DD-PBE0 on HSE06 geometries run on beta-N4Si3 (P63/m), point defect Au_i, charge 0, spin 1/2, about C3h symmetry, nucleus: N with 3 Si at 1.74 to 1.75 Å, 2.88 Å from the atom with the most spin, mean of 6 alike finished: ¹⁴N Fermi contact hyperfine constant = 4.75 MHz, axial part b of the ¹⁴N hyperfine interaction (A∥ = a_iso + 2b) = 1.44 MHz, ¹⁴N nuclear quadrupole coupling constant = -2.32 MHz, ∫(ρ↑ − ρ↓) dV over the atom's Voronoi cell = 0.032 electrons
r2SCAN on HSE06 geometries run on cubic BN, V_N-V_B, charge +2, spin 1, about C3v symmetry, nucleus: N with 4 B at 1.56 to 1.58 Å, 2.47 Å from the atom with the most spin, mean of 6 alike (remark: in a test radical the isotropic part was over 25% off the all-electron value) finished: ¹⁴N Fermi contact hyperfine constant = 3.31 MHz, axial part b of the ¹⁴N hyperfine interaction (A∥ = a_iso + 2b) = 1.24 MHz
PBEsol on HSE06 geometries run on GaN, point defect Ga_i, charge +2, spin 1/2, about C3v symmetry, nucleus: N with 4 Ga at 1.95 to 1.97 Å, 2.73 Å from the atom with the most spin, mean of 3 alike finished: ¹⁴N Fermi contact hyperfine constant = 30.2 MHz, axial part b of the ¹⁴N hyperfine interaction (A∥ = a_iso + 2b) = 3.35 MHz, ¹⁴N nuclear quadrupole coupling constant = 0.52 MHz, ∫(ρ↑ − ρ↓) dV over the atom's Voronoi cell = 0.074 electrons
r2SCAN on HSE06 geometries run on AlN, point defect C_i, charge +3, spin 1/2, about C3v symmetry, nucleus: N with 4 Al at 1.85 to 1.92 Å, 4.54 Å from the atom with the most spin, mean of 3 alike (remark: this charge is never the stable one; a lower, rearranged state exists; in a test radical the isotropic part was over 25% off the all-electron value) finished: ¹⁴N Fermi contact hyperfine constant = 2.59 MHz, axial part b of the ¹⁴N hyperfine interaction (A∥ = a_iso + 2b) = 0.48 MHz
r2SCAN on HSE06 geometries run on sinoite (N2OSi2), V_N-C_N, charge -1, spin 1/2, about C1 symmetry, nucleus: N with 3 Si at 1.70 to 1.75 Å, 1.75 Å from the atom with the most spin (remark: in a test radical the isotropic part was over 25% off the all-electron value) finished: ¹⁴N Fermi contact hyperfine constant = 27.8 MHz, axial part b of the ¹⁴N hyperfine interaction (A∥ = a_iso + 2b) = 2.38 MHz
r2SCAN on HSE06 geometries run on alpha-quartz O2Si, H_i-N_O, charge +1, spin 1/2, about C1 symmetry, nucleus: N with 1 H at 1.03 Å and 2 Si at 1.80 to 1.81 Å, part of the defect and with the most spin (remark: in a test radical the isotropic part was over 25% off the all-electron value) finished: ¹⁴N Fermi contact hyperfine constant = 54.9 MHz, axial part b of the ¹⁴N hyperfine interaction (A∥ = a_iso + 2b) = 41.0 MHz